DFT results

Task: estimate the r²SCAN result for elpasolite Cs₂NaBiF₆ [Fm-3m].
Answer: electron band mass 3.20 m_0

Q: What does r2SCAN+U give for CoRh₂GeO₆ [R3]?
A: The modulus of rigidity is 98.7 GPa, the Young modulus is 259 GPa, the Poisson's ratio (μ) is 0.31, the density is 7.04 g/cm³, the B is 226 GPa and the universal anisotropy is 0.18.

Task: estimate the r²SCAN result for KEuIrH₆ [F-43m].
Answer: Eu atomic magnetic moment μ(Eu) 6.83 Bohr magnetons

Task: estimate the HSE06 result for FeSnF₄ [P2₁/c].
Answer: largest unsigned sphere-projected magnetic moment among iron sites 3.44 Bohr magnetons